Calculated properties

1. hexagonal WRuB4 (No. 187): DFT (r2SCAN) tungsten electric field gradient (Vzz) -26.1 ×10²¹ V/m², asymmetry parameter η of the W EFG tensor 0.00, ruthenium electric field gradient (Vzz) -10.2 ×10²¹ V/m², asymmetry parameter η of the Ru EFG tensor 0.00, magnitude of e²qQ/h at the Ru site 113 MHz, highest nuclear quadrupole resonance frequency of ruthenium 33.9 MHz
2. orthorhombic SrLaAuSe2S (No. 63): r2SCAN+rVV10 Pugh ratio (K/G) 2.09, longitudinal wave speed cL 3.68 km/s, S-wave velocity VS 1.99 km/s, average elastic wave velocity vm 2.22 km/s, Debye temperature 224 K, κ_min 0.49 W/(m K)
3. monoclinic RbInSn2Cl6 (No. 15): r2SCAN+rVV10 NN Sn–Cl separation 2.51 Å, NN In–Cl separation 2.89 Å, NN Rb–Cl separation 3.26 Å
4. triclinic C22H16N2O2 (No. 2): hybrid DFT (HSE06) calculated VBM–CBM gap 1.81 eV
5. orthorhombic Na2CuP (No. 63): r2SCAN shifted to the HSE06 gap direct absorption onset at α = 10 μm⁻¹ 1.80 eV, limiting efficiency of a 0.5-micrometre-thick solar cell based on the direct absorption spectrum 22.9 %
6. monoclinic Sc4AsTeSe2 (No. 10): DFT (r2SCAN) D(EF) 0.50 per eV per atom
7. rhombohedral CaLa2Ni9 (No. 160): DFT (r2SCAN) V/N 14.8 A^3/atom
8. cubic BaPuF6 (No. 225): DFT (r2SCAN) calculated smallest direct band-gap energy Eg,dir 1.26 eV, calculated E_gap with SO coupling 0.91 eV
9. tetragonal TiTaIrPt (No. 119): DFT (r2SCAN) density of states at the Fermi level with spin-orbit coupling 0.80 per eV per atom, cohesive energy including spin-orbit coupling 6.72 eV per atom
10. Li7FeO5F (P1): hybrid DFT (HSE06) calculated smallest direct band-gap energy Eg,dir 2.28 eV
11. monoclinic LaCrAl11 (No. 12): DFT (r2SCAN) magnitude of e²qQ/h at the Cr site 4.00 MHz, highest nuclear quadrupole resonance frequency of chromium 2.01 MHz
12. MgCdGa4S8 (P-4): DFT (r2SCAN) Cd 4d electron count per atom (filled states) 10, band center ε_4d − E_VBM of occupied Cd states -7.43 eV, Ga 4s electron count per atom (filled states) 1.0, band center ε_4s − E_VBM of occupied Ga states -7.23 eV, Ga 4p electron count per atom (filled states) 1.7, S 3p electron count per atom (filled states) 4.8
13. CaAgMnCl6 (P-31c): DFT (r2SCAN) mean combined spin moment of each Mn atom and the polarization it induces 3.99 μ_B
14. orthorhombic CdAs2 (No. 33): r2SCAN+rVV10 shifted to the HSE06 gap n (E ∥ a, λ = 589 nm) 3.91, index of refraction for b-polarized light (589 nm) 4.17, refractive index along the c axis at 589 nm 4.18
15. orthorhombic Pd4SnSb3 (No. 44): DFT (r2SCAN) Re(ε) at 633 nm -14, imaginary dielectric function ε2(633 nm) 17
16. monoclinic CsCoHfS3 (No. 11): DFT (r2SCAN) cesium electric field gradient (Vzz) -10.6 ×10²¹ V/m², asymmetry parameter η of the Cs EFG tensor 0.55, magnitude of e²qQ/h at the Cs site 0.876 MHz, highest nuclear quadrupole resonance frequency of cesium 0.182 MHz, cobalt electric field gradient (Vzz) 1.85 ×10²¹ V/m², asymmetry parameter η of the Co EFG tensor 0.41
17. BaAg4In (F-43m): DFT (r2SCAN) V/N 22.7 A^3/atom
18. triclinic LiCe2I6 (No. 2): r2SCAN+rVV10 magnitude of the Ce spin magnetic moment with spin-orbit coupling 1.29 μ_B, total ms (with SOC) 2.98 μB per formula unit
19. rhombohedral Ti4V2Mo (No. 166): DFT (r2SCAN) magnitude of e²qQ/h at the Mo site 4.31 MHz, highest nuclear quadrupole resonance frequency of molybdenum 1.29 MHz
20. orthorhombic CaMg2Ga10 (No. 69): DFT (r2SCAN) average Bader volume of Ca 15.6 Å³, average Bader volume of Mg 6.6 Å³, average Bader volume of Ga 22.3 Å³
21. Ba2HoRuO6 (Fm-3m): DFT (r2SCAN) electron effective mass 0.86 mₑ
22. cubic TiZn2 (No. 227): DFT (r2SCAN) interband part of Im ε(ω) at a photon energy of 0.5 eV 51, interband part of Im ε(ω) at a photon energy of 0.75 eV 35, interband part of Im ε(ω) at a photon energy of 1 eV 39, interband part of Im ε(ω) at a photon energy of 1.25 eV 27, interband part of Im ε(ω) at a photon energy of 1.5 eV 26, interband part of Im ε(ω) at a photon energy of 2 eV 19
23. tetragonal C28H16N10NiS4 (No. 82): r2SCAN+rVV10 on-site magnetic moment m_Ni 1.57 μ_B
24. orthorhombic CsZn2HP2O8 (No. 64): DFT (r2SCAN) hydrostatic pressure coefficient of the energy gap 65.1 meV/GPa, calculated V(dE_g/dV) -2.74 eV, calculated direct band gap deformation potential ∂Eg,dir/∂ln V -2.74 eV, bulk modulus (K) 42.1 GPa
25. tetragonal LaCu2Sb2O4Se2 (No. 139): r2SCAN+rVV10 oxygen electric field gradient (Vzz) 8.90 ×10²¹ V/m², asymmetry parameter η of the O EFG tensor 0.87, magnitude of e²qQ/h at the O site 5.51 MHz, highest nuclear quadrupole resonance frequency of oxygen 1.49 MHz, selenium electric field gradient (Vzz) -6.25 ×10²¹ V/m², asymmetry parameter η of the Se EFG tensor 0.00
26. orthorhombic Dy3Ru2Ge3 (No. 63): DFT (r2SCAN) V/N 19.9 A^3/atom
27. triclinic BaVO3 (No. 1): r2SCAN+U net magnetic moment μ 0.00 μ_B/atom
28. C14H9BrN2O2 (P21): r2SCAN+rVV10 shifted to the HSE06 gap static refractive index n(0) 1.87, optical permittivity ε_opt 3.51, n(589 nm) 1.95, static electronic birefringence 0.101, birefringence Δn at 589 nm 0.107, Abbe value 15
29. uzonite (As4S5): r2SCAN+rVV10 compression modulus 14 GPa
30. Zn2FeIrO6 (P21/c): r2SCAN+U V/N 10.1 A^3/atom
31. monoclinic CaLa2In3Te6 (No. 12): r2SCAN+rVV10 calculated E_gap with SO coupling 0.00 eV
32. monoclinic Gd5V2O12 (No. 5): r2SCAN+U average QTAIM charge of Gd 2.17 e, average QTAIM charge of V 2.27 e, average QTAIM charge of O -1.28 e